| Formula | Space group | System | Method | Remark | Result |
|---|---|---|---|---|---|
| B27 iron monoboride | - | spins alternating (010) planes | DFT-PBE | doubtful: it includes the strain energy of another functional's geometry | energy relative to the ferromagnetically initialized state 56.99 meV per Fe atom |
| rhombohedral ordered CdSn0.5Ge0.5O3 | R3, No. 146 | at 4 GPa | DFT-HSE06 | - | computed minimum vertical band gap 3.238 eV |